Computed values

We ran r²SCAN ΔSCF on an In atom (with a share of the trapped electrons; neighbours O at 2.16, 2.23, 2.28 and 2.42 Å; nearest metal In at 2.86 Å; 3.99 Å from the defect) at interstitial H (charge -1; as a hydroxyl; nearest metals Zn at 2.5 Å, Zn at 2.5 Å, In at 2.6 Å, Ga at 2.7 Å and Ga at 2.9 Å) in amorphous InGaZnO4 of low density (5.53 g/cm³) (remark: not checked against measurements; a learned potential made the glass; metals trap two of the electrons, and in HSE06 such forms are almost never as stable as charge +1; without the cell's charged background, about 0.2 eV higher per unit of positive charge) and found that its core-electron binding energy shift ΔCEBE of In 3d from the In mean in the defect-free film is 0.09 eV.